Computed values

PET-OMAD-S (machine-learned potential) gives Pb3SnTe4 [P4/mmm] (+2.4% biaxial strain in the (001) plane) a strain energy of 12.72 meV atom⁻¹ and an average in-plane stress (σxx + σyy)/2 (tensile > 0) of 2.411 GPa.